DFT results

- As2 O6 Pb1 (P-31m): HSE06 calculated E_g (direct) 4.39 eV, ρ 6.59 g/cc, energy relative to the most stable decomposition products -62 meV atom⁻¹; vs measured: density 6.42 g/cm³ (288 K, specific gravity 15/15 C, crystalline salt)
- H6 Ni1 Pd1 Ra2 (I4/mmm): r2SCAN calculated E_g (direct) 0.89 eV
- Ag2 Hg9 I8 Sb4 (P-4): r2SCAN calculated E_g (direct) 0.82 eV
- F1 Na1 O3 U1 (R3m): HSE06 calculated E_g (direct) 4.20 eV
- Na2 O1 P1 S2 (C2/m): HSE06 calculated E_g (direct) 4.29 eV
- Ca1 Sn1 Sr1 (Pnma): r2SCAN+rVV10 calculated E_g (direct) 0.55 eV
- lithium hexafluoroferrate(III) (R3): HSE06 calculated E_g (direct) 5.40 eV, ρ 3.16 g/cc
- silver(I) hydrosulfide (R3m): HSE06 calculated E_g (direct) 1.79 eV
- AgGaSnS4 (I-4): r2SCAN calculated E_g (direct) 1.88 eV
- Mg1 Pb1 Se2 (Pmn2_1): LDA calculated E_g (direct) 1.29 eV
- LiAg2H3S3 (Cm): HSE06 calculated E_g (direct) 2.66 eV
- Er4Hf3O12 (P-1): HSE06 (remark: 4f levels left out) calculated E_g (direct) 6.29 eV